Crystal  Case  Theory  Remark  Thermodynamically stable charge state at EF = E_VBM of monoclinic HfO₂ [e]  q_stable (EF at CBM of m-HfO₂) [e]
an O vacancy near the interface of monoclinic HfO2(001) on amorphous SiO2  0.2 Å into the monoclinic HfO2 from interface 1  TASK  one site in one model; shallow levels aren't counted; the defect moves or rebonds away from this site  2  -1